Computed values

DD-RSH-CAM predicts that F_Te in ordered Mg0.75Cd0.25Te (No. 215) (ordered phase of the alloy) has a minimum F–Mg interatomic distance in charge state +1 of 1.90 Å, a displacement of F from the lattice site in charge state +1 of 1.11 Å, a minimum F–Mg interatomic distance in charge state -1 of 1.89 Å and a displacement of F from the lattice site in charge state -1 of 1.52 Å.